When Bi substituting for Ca in CaLa2Se4 (space group P2/m) (1 in 4) is calculated with SevenNet-0 (machine-learned potential), the ΔE_sub is 3.62 eV.
We ran PET-OMat-S (machine-learned potential) on the Zn_Ag defect in AlAgSiSe4 (space group I-4) (substituted fraction x = 1/5) and found that its ΔE_sub is -0.24 eV.
When Pd substituting for Ni (site 2 of 3) in CoNi5 (space group Cmmm) (1 in 30) is calculated with HSE06 (remark: doubtful: it includes the strain energy of another functional's geometry), the ΔE_sub is -0.11 eV.
We ran SevenNet-l3i5 (machine-learned potential) on the Zn_Al defect (next to 3 P and 1 Sb) in Al5PAsSb3 (space group R3m) (substituted fraction x = 1/20) and found that its ΔE_sub is 0.21 eV.
When the Be_C defect in SiC2N4 (space group Pn-3m) (substituted fraction x = 1/16) is calculated with PBEsol, the ΔE_sub is 2.85 eV.
We ran HSE06 on the Ge_P defect in Cd2Si2PAs3 (space group C2) (substituted fraction x = 1/4) (remark: doubtful: it includes the strain energy of another functional's geometry) and found that its ΔE_sub is 1.57 eV.
We ran HSE06 on the Sn_Ga defect in GaZnAsS (space group R3m) (substituted fraction x = 1/13) (remark: doubtful: it includes the strain energy of another functional's geometry) and found that its ΔE_sub is 2.32 eV.
When the Mo_Ta defect in W3Ta2Ti (space group P4/mmm) (substituted fraction x = 1/8) is calculated with PET-OMAD-S (machine-learned potential), the ΔE_sub is -0.12 eV.